First-principles data

With rVV10, we obtain for MoSTe (Cm, no. 8) (under uniaxial strain of +3% in the [010] direction) a volume of 23 Å³ per atom.